Simulation summary

calcium gallium molybdenum oxide (Ca2GaMoO6) (P21/c, no. 14) by HSE06 => theoretical Eg^dir 1.81 eV
TlMnAs3S6 (P31c, no. 159) by HSE06 => theoretical Eg^dir 2.51 eV, bandgap calculated with spin–orbit coupling (SOC) 2.45 eV
intermetallic YMo2Fe5Co5 (P-1, no. 2) by r2SCAN => yttrium 4d occupation number per atom 2.3, mean energy of the filled yttrium 4d states measured from the Fermi level -2.58 eV, molybdenum 4d occupation number per atom 5.4, mean energy of the filled molybdenum 4d states measured from the Fermi level -2.88 eV, iron 3d occupation number per atom 6.7, mean energy of the filled iron 3d states measured from the Fermi level -2.88 eV
scandium aluminum tin carbide (Sc2AlSnC) (P4/mmm, no. 123) by r2SCAN => D(EF) with spin-orbit interaction 0.49 per eV per atom